DFT results

Q: What does PBE0@PBE give for a neutral As-on-Ga antisite (next to 3 As and 1 P) in CuPt-ordered Ga2PAs (space group R3m) (28-atom cell) (remark: doubtful)?
A: The calculated maximum gap around the Fermi energy is 1.096 eV.
When undoped GaP0.5As0.5 (alloy, F-43m) is measured, the band gap is 2.05 eV.

Task: estimate the PW91 result for N_O in low quartz (silica) (1/18 substitution).
Answer: calculated maximum gap around the Fermi energy 4.180 eV and calculated HOMO-LUMO gap 0.957 eV
As measured, undoped SiO2 (quartz, P3121) has a band gap of 9.0 eV (approximate).

Task: estimate the HSE03 result for ordered Mg₀.₇₅Zn₀.₂₅S (space group Pm-3m, #221).
Answer: calculated maximum gap around the Fermi energy 0.996 eV and calculated HOMO-LUMO gap 0.996 eV

Task: estimate the GGA-PBE result for Na substituting for K in KLaF4 (space group Pmn21) (1 in 4).
Answer: calculated maximum gap around the Fermi energy 6.262 eV and calculated HOMO-LUMO gap 6.262 eV